Q: What does r2SCAN give for rhombohedral NbNi4Zn3 (No. 166)?
A: The average QTAIM charge of Nb is 1.17 e, the average QTAIM charge of Ni is -0.42 e and the average QTAIM charge of Zn is 0.17 e.

Task: estimate the r2SCAN result for rhombohedral RhIr2Pt (No. 160).
Answer: average QTAIM charge of Rh 0.10 e, average QTAIM charge of Ir 0.02 e and average QTAIM charge of Pt -0.14 e

Task: estimate the r²SCAN+rVV10 result for PbBiInCl6 (P-31c).
Answer: average QTAIM charge of Pb 1.34 e, average QTAIM charge of Bi 1.75 e, average QTAIM charge of In 0.85 e and average QTAIM charge of Cl -0.66 e

Q: What does r²SCAN+rVV10 give for monoclinic C13H17N3O (No. 4)?
A: The average QTAIM charge of C is 0.31 e, the average QTAIM charge of H is 0.04 e, the average QTAIM charge of O is -1.12 e and the average QTAIM charge of N is -1.23 e.

Q: What does r2SCAN give for tetragonal BaAu2ZnIn (No. 119)?
A: The average QTAIM charge of Ba is 1.34 e, the average QTAIM charge of Au is -1.01 e, the average QTAIM charge of Zn is 0.25 e and the average QTAIM charge of In is 0.42 e.

Q: What does r2SCAN give for tetragonal CaIn (No. 139)?
A: The average QTAIM charge of Ca is 1.30 e and the average QTAIM charge of In is -1.30 e.

Task: estimate the r²SCAN+rVV10 result for trigonal Mg2SnBr6 (No. 162).
Answer: average QTAIM charge of Mg 1.71 e, average QTAIM charge of Sn 1.18 e and average QTAIM charge of Br -0.77 e

Task: estimate the r2SCAN result for monoclinic Na3LiTh2S6 (No. 12).
Answer: average QTAIM charge of Na 0.87 e, average QTAIM charge of Li 0.92 e, average QTAIM charge of Th 2.37 e and average QTAIM charge of S -1.38 e